Computed values

CeFe2B6 in Immm | r2SCAN | heat of formation: -0.47 eV per atom
BaSrHf2O6 in Imm2 | r2SCAN+rVV10 | heat of formation: -3.73 eV per atom
SnTe in Pm-3m | HSEsol | heat of formation: -0.02 eV per atom; vs expt.: SnTe (Fm-3m): formation enthalpy -14.5 kcal/mol, or -0.314 eV/atom (298 K)
Y2CuAs2 in P63/mmc | r2SCAN | heat of formation: -1.35 eV per atom
Mn2IrAu2 in I4/mmm | r2SCAN | heat of formation: -0.35 eV per atom
LaEr3S6 in P2_1/m | r2SCAN | heat of formation: -2.46 eV per atom
K2Cu3P2 in R-3m | HSE06 | heat of formation: -0.19 eV per atom
Mn3TeO6 in R-3 | r2SCAN+U+rVV10 | heat of formation: -1.79 eV per atom
WF3 in R-3c | r2SCAN | heat of formation: -2.20 eV per atom
TlMnBr3 in Pnma | r2SCAN+U | heat of formation: -1.14 eV per atom
Sr2GaTaO6 in I4/m | r2SCAN | heat of formation: -3.05 eV per atom
Lu2AlB6 in Pmma | PBE | heat of formation: -0.55 eV per atom
FeSnO2F2 in Pmn2_1 | r2SCAN+U | heat of formation: -2.23 eV per atom
PbSiO3 in R-3 | r2SCAN+rVV10 | heat of formation: -2.32 eV per atom; vs expt.: PbSiO3 (phase not stated): formation enthalpy -1145.7 kJ/mol (298 K)
K2Mg2BiSb in P4mm | PBE | heat of formation: -0.55 eV per atom
CaF2·3H2O in P1 | r2SCAN+D3 | heat of formation: -1.82 eV per atom
RbLiCrO4 in P31c | r2SCAN | heat of formation: -2.16 eV per atom
Sc2Pb in P4/nmm | r2SCAN | heat of formation: -0.52 eV per atom
K2Co4As2Cl in Cmmm | r2SCAN+rVV10 | heat of formation: -0.61 eV per atom
CaAuP in P63/mmc | r2SCAN | heat of formation: -1.00 eV per atom
Rb2CuAuF8 in Fmmm | r2SCAN | heat of formation: -2.05 eV per atom
Tl2MnO3 in Imma | r2SCAN+U | heat of formation: -1.25 eV per atom
NaTbO2 in R-3m | r2SCAN | heat of formation: -3.05 eV per atom
CoB2O4 in C2/c | r2SCAN | heat of formation: -2.15 eV per atom